Simulation summary

BEEF-vdW run on B20 RhSn finished: DOS within ~0.2 eV of EF = 0.316 states/eV per atom
DFT (PBEsol) run on In7 Te1 (Fm-3m), uniaxial strain ∥ [110]: +1.5%, transverse dimensions constant (remark: doubtful: the k-mesh, or the interpolation on it, may be too coarse) finished: DOS within ~0.2 eV of EF = 0.385 states/eV per atom, elastic strain energy = 1.232 meV/atom, uniaxial stress σ (positive in tension) = 0.957 GPa
r2SCAN meta-GGA run on Ag1 Co1 Cu1 Ni1 (Pmm2), +1% [001] uniaxial strain finished: DOS within ~0.2 eV of EF = 0.682 states/eV per atom, mean Fermi velocity ⟨vF⟩ = 3.822 10⁵ m/s, spin polarisation in the vicinity of the Fermi level = -58.46 %, largest on-site spin moment = 2.090 μB, orbital contribution to the magnetic moment of the most magnetic element = 0.095 μB, elastic strain energy = 0.707 meV/atom
r2SCAN meta-GGA run on D03-ordered Fe3Al, -3.6% [111] uniaxial strain finished: DOS within ~0.2 eV of EF = 0.749 states/eV per atom, mean Fermi velocity ⟨vF⟩ = 3.482 10⁵ m/s, spin polarisation in the vicinity of the Fermi level = -54.23 %, largest on-site spin moment = 2.633 μB [measured: unstrained Fe3Al (ordered bcc, Fm-3m): ordered moment = 2.14 μB (for Fe, Fe site with eight Fe neighbours)]
r2SCAN meta-GGA run on NbWRu2Rh2 (Imm2) finished: DOS within ~0.2 eV of EF = 1.243 states/eV per atom
WC run on Fe1 Ir1 Mg1 Sn1 (F-43m) finished: DOS within ~0.2 eV of EF = 1.062 states/eV per atom, mean Fermi velocity ⟨vF⟩ = 2.520 10⁵ m/s, spin polarisation in the vicinity of the Fermi level = -67.99 %, largest on-site spin moment = 0.568 μB
rMS-RPBEl run on N5 Si1 Zr4 (R-3m) (remark: doubtful) finished: DOS within ~0.2 eV of EF = 0.360 states/eV per atom
vdW-DF-cx run on In2Al3N3P2 (R3m) finished: DOS within ~0.2 eV of EF = 0.079 states/eV per atom